Simulation summary

compound & symmetry & system & theory & remark & result \\
\hline
CdHgZn2Se4 & Amm2 & - & PET-OMat-S (machine-learned potential) & without LO-TO splitting & maximum zone-center phonon frequency (no LO-TO splitting) 187 cm-1 \\
In3Ga2AsSb4 & R3m & - & r2SCAN meta-GGA & - & lowest zone-center optical phonon frequency (negative if imaginary) 28.93 cm-1 \\
RbNa2H3 & Immm & - & HSE06 hybrid DFT & - & cell parameter a 3.883 Å; unit-cell edge length b 4.762 Å; cell length c 11.99 Å; mass density 2.013 g/cm³; mean NN distance 2.420 Å; shortest bond length from Na to its first coordination sphere 2.267 Å \\
GeSi2 & C2/m & - & r2SCAN meta-GGA & - & bulk modulus K 90 GPa \\
Hf2RhCu3 & P4mm & at 4 GPa & PET-OMat-S (machine-learned potential) & without LO-TO splitting & maximum zone-center phonon frequency (no LO-TO splitting) 202 cm-1 \\
Al3VO4Cl4 & Fmm2 & on the lattice of Sc3VO4Cl4 & rVV10 & - & lowest zone-center optical phonon frequency (negative if imaginary) -46.09 cm-1 \\
Ba3TiSn2O9 & P-3m1 & - & HSE06 hybrid DFT & - & volume per atom 13.5 A^3/atom \\
ZnHgTe2 & P3m1 & - & GGA-PBEsol & - & lowest zone-center optical phonon frequency (negative if imaginary) 25.96 cm-1; average lattice thermal conductivity at 300 K 2.124 W/(m K); 300 K lattice thermal conductivity (LTC) transverse to the c axis 2.318 W/(m K); direction-averaged lattice contribution to the thermal conductivity at 300 K with every element isotopically pure 2.141 W/(m K) \\